With DFT (r2SCAN), we obtain for orthorhombic Ba4AgAu2 (Pnma) an average volume per atom of 41.5 Å³/atom.